r2SCAN on r2SCAN+rVV10 geometries run on adsorbate-free Ru (0001) facet, Ru atom (in C14H17Ru; bonded to 10 C) of the adsorbed product of the step Ru(EtCp)2 → C14H17Ru* + H* (Ru(EtCp)2 dissociates at a C-H bond of an ethyl's CH3), surface coverage 0.99 nm⁻² (remark: the product may have lower forms; a charge-transfer final state, so the main line may lie higher) finished: Ru Bader charge (core-hole state, incl. hole charge) = 0.33 e, adsorbate Bader electron gain in the core-hole state (overstates charge transfer) = 0.83